| Formula | Space group | System | Method | Remark | net magnetic moment μ [μB/atom] |
|---|---|---|---|---|---|
| NbCrCSi | #160 | - | LAK | - | 0.5 |
| Ga2Co6Mn3Si | #164 | - | LDA | - | 1.1 |
| strontium manganite | #221 | - | PBE | not the ground state | 0.6 |
| MnKCsF5 | #12 | - | r²SCAN | - | 0.5 |
| Sn2InCuO6 | #25 | +2.4% uniaxial strain along [001] | HSE03 | - | 0.0 |
| Ti2TaNbO8 | Pnc2 | - | LDA | - | 0.0 |
| CrTiCa2O6 | #123 | - | SCAN | - | 0.2 |
| FeKSe2 | #15 | - | r²SCAN | not the ground state | 0.7 |
| MnFe2 | #139 | - | WC | doubtful | 0.7 |
| Sn2VS5Se | #156 | - | HSEsol | doubtful: the cells may be in different spin or electronic states, so their differences needn't come from the stated change | 0.1 |
| LiCo4PBi2 | #123 | - | RPBE | doubtful | 0.1 |
| MnPd | C2/m | at 6 GPa | PBE | - | 0.0 |